Calculated properties

Q: What does PET-OMat-S (machine-learned potential) give for cadmium substituting for aluminum (CdAl) in MgTi2Ir2Co2Al (P-4m2, No. 115) (1 in 4)?
A: The energy of substitution is 2.3 eV.

Task: estimate the DFT-PBEsol result for boron substituting for germanium (BGe) in zinc metagermanate (Pnma, No. 62) (1 in 8).
Answer: net μ_spin per cell 1 Bohr magnetons and max. atomic spin moment m_s 0.385 Bohr magnetons

Q: What does DFT-PBEsol give for Sn7SiC4Ge4 (Cm)?
A: The density of states within about 0.4 eV of the Fermi energy is 0.121 states/eV per atom and the energy relative to the composition-weighted average of Si2CGe and Sn2CGe in their Pmc21 forms is -2.864 meV per atom.

Task: estimate the DFT-HSE06 result for calcium metagermanate wollastonite (P-1, No. 2).
Answer: enthalpy of formation -2.4 eV per atom
Measurements on CaGeO3 (P-1) find a formation enthalpy of -1285.3 kJ/mol, or -2.6642 eV/atom (triclinic, 298 K).

Q: What does DFT-PBEsol give for a (010)-oriented film of V2FePt3 (about 11 Å thick ({110} on the underlying tetragonal axes), with Pd for the outermost Pt) (remark: doubtful)?
A: The magnetization M is 0.0 μB/atom.

Task: estimate the DFT-HSE06 result for La2Pd2O5 (P4_2/m, No. 84).
Answer: calculated band-gap energy 2.9 eV

Q: What does DFT-PBEsol give for the (111) Ba2OsH6 surface (Fm-3m, No. 225) (9.2 Å film)?
A: The E_vac − E_CBM is 1.0 eV.

Q: What does DFT (LDA) give for the (11-20) Sc2O surface (P-3m1, No. 164) (8.0 Å film)?
A: The density of states within about 0.2 eV of the Fermi energy is 1.068 states/eV per atom.

Task: estimate the DFT-r2SCAN result for the (110) Pt3Ni5 surface (P4/mmm, No. 123) (7.5 Å film).
Answer: magnetization M 0.7 μB/atom

Task: estimate the AM05 result for cadmium substituting for palladium (CdPd) (site 2 of 3) in Ba2Pd4SbBi3 (C222, No. 21) (1 in 12).
Answer: density of states within about 0.4 eV of the Fermi energy 0.468 states/eV per atom

Task: estimate the optB88-vdW result for a neutral Sn-on-Ni antisite in Ni3InSnSe2 (R-3m) (28-atom cell).
Answer: density of states within about 0.4 eV of the Fermi energy 0.527 states/eV per atom

Task: estimate the r2SCAN+rVV10 result for Au substituting for Co (site 1 of 4) in Co4Si5 (P21/m) (1 in 16).
Answer: density of states within about 0.4 eV of the Fermi energy 0.235 states/eV per atom